First-principles data

Zr2GaN (P63/mmc), on the lattice of Ti2GaN by r²SCAN -> phonon-limited resistivity at 300 K 20.2 μΩ cm
MgLaNiSi2 (I-4m2, no. 119) by GGA-PBEsol -> phonon-limited resistivity at 300 K 17.0 μΩ cm
Ta2AlB (P6_3/mmc, no. 194) by GGA-PBEsol -> phonon-limited resistivity at 300 K 12.0 μΩ cm
Mg2Cu3Zn3 (Amm2, no. 38) by GGA-PBEsol -> phonon-limited resistivity at 300 K 6.5 μΩ cm
Cu3Rh2Pt (P3m1, no. 156) by GGA-PBEsol -> phonon-limited resistivity at 300 K 15.9 μΩ cm
Ti2NP (P6_3/mmc, no. 194) by r²SCAN -> phonon-limited resistivity at 300 K 21.5 μΩ cm
LaAuZn2Sn (I4mm) by r²SCAN -> phonon-limited resistivity at 300 K 28.5 μΩ cm
Ti4ZnInN2 (P-6m2) by GGA-PBEsol -> phonon-limited resistivity at 300 K 71.3 μΩ cm
molybdenum monoarsenide (MoAs) (P-6m2, no. 187) by r²SCAN -> phonon-limited resistivity at 300 K 14.4 μΩ cm
MgTi2Rh3 (P4/mmm, no. 123) by r²SCAN -> phonon-limited resistivity at 300 K 52.8 μΩ cm
SrMgPdSi2 (I-4m2, no. 119) by GGA-PBEsol -> phonon-limited resistivity at 300 K 14.8 μΩ cm
TiTaPtAl5 (P4/mmm, no. 123) by GGA-PBEsol -> phonon-limited resistivity at 300 K 88.4 μΩ cm